Compound; Symmetry; Case; Theory; Remark; Hole mass (harmonic mean over directions) [m_e]
monoclinic Rb12IClBr10; C2/m, No. 12; under 3 GPa; PBEsol; doubtful; 1.030
orthorhombic RbNa5S6; Amm2, No. 38; -; PBEsol; -; 1.281